Computed values

Crystal & Method & Minimum interfacial distance [Å] & Interface dipole [eV] \\
\hline
monoclinic NbAs2 (001) deposited on orthorhombic HfGeTe4 (010) & r2SCAN+rVV10 & 2.67 & -0.38 \\